| Formula | Space group | Theory | Shear modulus [GPa] | E [GPa] |
|---|---|---|---|---|
| BaSr$_2$(O$_2$)$_3$ | P$\bar{1}$ | r2SCAN | 40 | 103 |
| NaTcO3 | P21/m | r2SCAN | 70 | 174 |